spinel zirconium(IV) nitride by HSE06@PBE → calculated VBM–CBM gap 1.8 eV [measured: Zr3N4 (cubic (c-Zr3N4), I-43d): band gap = 1.6 eV]
ordered Hf0.25Ti0.75N [Cmmm], Bi-on-Ti substitution (Bi_Ti) (site 1 of 2), 1 in every 12 substituted by DFT (r2SCAN) → DOS near EF (about ±0.4 eV) 0.420 states/eV per atom
ordered PtS0.5Se1.5 [Pm] by rev-vdW-DF2 → lattice parameter a 4.968 Å, lattice constant b 3.731 Å, c 6.468 Å
zinc-blende MgSe [F-43m] by DFT (r2SCAN) → calculated direct gap Eg,dir 3.338 eV [measured: band gap = 4.05 eV (zinc blende, 300 K)]
galena (lead sulfide), (001) surface, 5.9 Å thick film by DFT (LDA) → surface formation energy 0.3 J/m2
Sr4ZrSn3O12 [P4/m] by DFT-PBE → density 5.946 g cm⁻³, average nearest-neighbor distance 2.183 Å, lattice parameter a 5.762 Å, c 8.327 Å, mean separation ⟨d⟩ between tin and its 6 closest neighbors 2.081 Å, mean separation ⟨d⟩ between zirconium and its 6 closest neighbors 2.092 Å
SrHfTe6 [Amm2], two-dimensional structure, 1L by r²SCAN+D3(BJ)-ATM (remark: doubtful: it includes the strain energy of another functional's geometry) → heat of formation -0.7 eV/atom
awaruite (Ni3Fe), (111) surface, 4.0 Å thick film by WC (remark: doubtful: it includes the strain energy of another functional's geometry) → surface formation energy 2.3 J/m2